Computed values

Compound & Symmetry & Case & Functional & Result \\
\hline
La$_{6}$Sn$_{3}$Se$_{2}$ & I4/mmm & - & PBEsol & average volume per atom 34.8 Å3/atom \\
Fe$_{2}$In & P$\bar{3}$m1 & - & PBEsol+DMFT & largest persistent d-electron local moment in the paramagnet 2.175 Bohr magnetons; instantaneous d-shell moment (maximum over sites) 2.517 Bohr magnetons \\
InAl$_{2}$GaAs$_{2}$P$_{2}$ & Cm & - & PBEsol & energy at which optical absorption first reaches 10 per micrometre 2.389 eV; power reflection coefficient at 589 nm 35.68 %; optical constant n at 589 nm 3.951; optical extinction coefficient at a wavelength of 589 nm 0.242; optical constant n at 193 nm 1.165; optical extinction coefficient at a wavelength of 193 nm 2.559 \\
SrIn$_{4}$Ge$_{3}$ & P4/mmm & - & PBEsol & mean density of states in a window of roughly ±0.2 eV centred on E$_{F}$ 0.445 states/eV per atom \\
Mg$_{2}$CdZnTe$_{4}$ & Cm & -1.5% uniaxial strain along [001] & evGW0@r2SCAN & theoretical smallest direct gap 2.749 eV \\
WAu$_{2}$ & P6/mmm & - & r2SCAN & bulk modulus 227 GPa \\
Ni$_{4}$InSn$_{2}$Sb & Pmm2 & - & HSE06 & mean density of states in a window of roughly ±0.2 eV centred on E$_{F}$ 0.396 states/eV per atom \\
zinc aluminum telluride (ZnAl$_{2}$Te$_{4}$) & P$\bar{4}$2m & - & HSE06 & theoretical smallest direct gap 2.354 eV; G$_{H}$ 22.31 GPa; E$_{Hill}$ 55.60 GPa; elastic modulus C$_{11}$ 56.75 GPa; elastic modulus C$_{12}$ 32.13 GPa; elastic modulus C$_{13}$ 24.42 GPa \\
Mg4Mo3WN8 & Imm2 & - & GW (G0W0 from r2SCAN) & theoretical bandgap energy 1.24 eV \\
HfOI$_{2}$ & R3m & at 1.5 GPa & r2SCAN+D3(BJ) & average volume per atom 22.9 Å3/atom \\
Co$_{7}$Ga$_{3}$ & C2/m & - & PBEsol & lowest ω$_{opt}$(Γ) (< 0 if imaginary) 99.24 cm^-1 \\
Mg4SiGeO8 & F-43m & -0.75% biaxial strain in the (001) plane & PBEsol & theoretical smallest direct gap 3.977 eV \\